TM predicts that Mg4N2BrI (R-3m) has a harmonic mean of the directional hole effective masses of 0.375 m₀. r2SCAN gives PtNi2Ge3 (P4/mmm) an E_form of 0.04 eV/atom.